crystal; system; method; remark; reaction energy with each species adsorbed separately [eV]
reaction Al(acac)(CH3)2* → Al(CH3)2* + acac* on Ru(0001); acac: acetylacetonate; rev-vdW-DF2; "this method puts whole depositions too far uphill; a pose with a barely broken bond is lower"; 0.67